Computed values

NiIr5Zn6 [Cmmm], 193Ir Mössbauer spectrum by DFT-r2SCAN => ⟨δ⟩ relative to Ir metal -1.09 mm/s
RhIr2Pt [#99], 193Ir nuclear gamma resonance (NGR) spectrum by DFT-r2SCAN => ⟨δ⟩ relative to Ir metal 0.12 mm/s
Y3Ir3Si2 [Pnma], 193Ir Mössbauer spectrum by DFT-r2SCAN => ⟨δ⟩ relative to Ir metal 1.10 mm/s
Hf2Ir3Pt3 [#47], 193Ir nuclear gamma resonance (NGR) spectrum by DFT-r2SCAN => ⟨δ⟩ relative to Ir metal 0.12 mm/s
Sc4Ir3Zn [#139], 193Ir nuclear gamma resonance (NGR) spectrum by DFT-r2SCAN => ⟨δ⟩ relative to Ir metal 1.45 mm/s
NiIrGa [#8], 193Ir nuclear gamma resonance (NGR) spectrum by DFT-r2SCAN => ⟨δ⟩ relative to Ir metal -0.56 mm/s
TiMoIr6 [#187], 193Ir nuclear gamma resonance (NGR) spectrum by DFT-r2SCAN => ⟨δ⟩ relative to Ir metal 0.62 mm/s
Ir7Si [#225], 193Ir nuclear gamma resonance (NGR) spectrum by DFT-r2SCAN => ⟨δ⟩ relative to Ir metal -0.11 mm/s
Nb2Ir2SnSi [Pm], 193Ir Mössbauer spectrum by DFT-r2SCAN => ⟨δ⟩ relative to Ir metal 1.29 mm/s
Sr3IrO6 [P1], 193Ir Mössbauer spectrum by DFT-r2SCAN => ⟨δ⟩ relative to Ir metal 0.99 mm/s
Ir8Cu [I4/mmm], 193Ir Mössbauer spectrum by DFT-r2SCAN => ⟨δ⟩ relative to Ir metal 0.10 mm/s
Fe4NiIr7 [#164], 193Ir nuclear gamma resonance (NGR) spectrum by DFT-r2SCAN => ⟨δ⟩ relative to Ir metal 0.46 mm/s
Sc2Ir3Al9 [#63], 193Ir nuclear gamma resonance (NGR) spectrum by DFT-r2SCAN => ⟨δ⟩ relative to Ir metal 0.58 mm/s
Nb2Co3Ir3 [#6], 193Ir nuclear gamma resonance (NGR) spectrum by DFT-r2SCAN => ⟨δ⟩ relative to Ir metal 1.26 mm/s
Y2MgIr3Si4 [#115], 193Ir nuclear gamma resonance (NGR) spectrum by DFT-r2SCAN => ⟨δ⟩ relative to Ir metal 0.92 mm/s
Mg4Ir2GeSi [#187], 193Ir nuclear gamma resonance (NGR) spectrum by DFT-r2SCAN => ⟨δ⟩ relative to Ir metal 0.52 mm/s
RuIr5Ga4 [#123], 193Ir nuclear gamma resonance (NGR) spectrum by DFT-r2SCAN => ⟨δ⟩ relative to Ir metal -0.55 mm/s
Sc4Ir7Ge6 [#229], 193Ir nuclear gamma resonance (NGR) spectrum by DFT-r2SCAN => ⟨δ⟩ relative to Ir metal -0.19 mm/s
Sr2Ir3Sn5 [#72], 193Ir nuclear gamma resonance (NGR) spectrum by DFT-r2SCAN => ⟨δ⟩ relative to Ir metal -0.50 mm/s
Sm2Ir3Ge5 [Ibam], 193Ir Mössbauer spectrum by DFT-r2SCAN => ⟨δ⟩ relative to Ir metal -0.06 mm/s
Y2MnIr4Ga3 [#115], 193Ir nuclear gamma resonance (NGR) spectrum by DFT-r2SCAN => ⟨δ⟩ relative to Ir metal 0.61 mm/s
Mo2Ir3B5 [#44], 193Ir nuclear gamma resonance (NGR) spectrum by DFT-r2SCAN => ⟨δ⟩ relative to Ir metal 0.16 mm/s
NiIr3Si2 [Pmc21], 193Ir Mössbauer spectrum by DFT-r2SCAN => ⟨δ⟩ relative to Ir metal -0.56 mm/s
W2Ir5Pd [Amm2], 193Ir Mössbauer spectrum by DFT-r2SCAN => ⟨δ⟩ relative to Ir metal 0.42 mm/s